Calculated properties

Task: estimate the TPSS result for B2 LaMg in Pm-3m.
Answer: N(E) within ~0.2 eV of EF 0.999 states/eV per atom and mean Fermi velocity ⟨vF⟩ 3.621 10⁵ m/s

Task: estimate the PBEsol result for HfV3CN3 in P4/mmm.
Answer: N(E) within ~0.2 eV of EF 0.742 states/eV per atom and largest on-site spin moment 0.490 μB

Q: What does PBEsol give for Ti2PSb in P63/mmc (+1% uniaxial strain along [11-20])?
A: The N(E) within ~0.2 eV of EF is 0.346 states/eV per atom, the strain energy per atom is 0.592 meV atom⁻¹ and the longitudinal stress in uniaxial tension (+) or compression (−) is 1.456 GPa.

Q: What does rev-vdW-DF2 give for Zr3Se4Te2 in C2/m?
A: The N(E) within ~0.2 eV of EF is 0.188 states/eV per atom.

Task: estimate the HSE12s result for L12 Pt3Sn in Pm-3m (-2% uniaxial strain along [111]).
Answer: N(E) within ~0.2 eV of EF 0.227 states/eV per atom, mean Fermi velocity ⟨vF⟩ 3.938 10⁵ m/s, strain energy per atom 5.119 meV atom⁻¹ and longitudinal stress in uniaxial tension (+) or compression (−) -5.047 GPa

Q: What does PBEsol give for scandium titanium zinc nitride (Sc2TiZnN) in P4/mmm (-3% uniaxial strain along [001])?
A: The N(E) within ~0.2 eV of EF is 0.590 states/eV per atom, the strain energy per atom is 13.15 meV atom⁻¹ and the longitudinal stress in uniaxial tension (+) or compression (−) is -8.975 GPa.

Q: What does LDA give for yttrium rhodium phosphide (YRh2P2) in P4/nmm?
A: The N(E) within ~0.2 eV of EF is 0.506 states/eV per atom.

Task: estimate the mTASK result for SmSF in P4/nmm (at 4 GPa).
Answer: N(E) within ~0.2 eV of EF 0.957 states/eV per atom, spin polarization near the Fermi level 99.92 % and largest on-site spin moment 5.086 μB